DFT results

With r²SCAN, we obtain for Al<sub>3</sub>WNb<sub>12</sub> [Pmmm] a Re ε<sub>r</sub> at 633 nm wavelength of -6.5 and an imaginary part of the relative permittivity at 633 nm of 28. Calculations on InPtLa<sub>3</sub> [C2/m] with r²SCAN yield a Re ε<sub>r</sub> at 633 nm wavelength of -5.7 and an imaginary part of the relative permittivity at 633 nm of 19. With r²SCAN, we obtain for GaPt<sub>2</sub> [Pmma] a Re ε<sub>r</sub> at 633 nm wavelength of -3.8 and an imaginary part of the relative permittivity at 633 nm of 36. With r²SCAN, we obtain for Y<sub>2</sub>CeN<sub>3</sub> [P-3m1] a Re ε<sub>r</sub> at 633 nm wavelength of 5.4 and an imaginary part of the relative permittivity at 633 nm of 3.9. With r²SCAN, we obtain for AuPt<sub>4</sub>Nb<sub>5</sub> [P4/mmm] a Re ε<sub>r</sub> at 633 nm wavelength of -9.3 and an imaginary part of the relative permittivity at 633 nm of 29. Calculations on In<sub>2</sub>Y<sub>4</sub>O [I4/mmm] with r²SCAN yield a Re ε<sub>r</sub> at 633 nm wavelength of -2.1 and an imaginary part of the relative permittivity at 633 nm of 14. With r²SCAN, we obtain for Al<sub>4</sub>IrNiSc<sub>2</sub> [Amm2] a Re ε<sub>r</sub> at 633 nm wavelength of -1.6 and an imaginary part of the relative permittivity at 633 nm of 17. With r²SCAN, we obtain for NiTi<sub>2</sub>N [Cmcm] a Re ε<sub>r</sub> at 633 nm wavelength of 6.1 and an imaginary part of the relative permittivity at 633 nm of 22.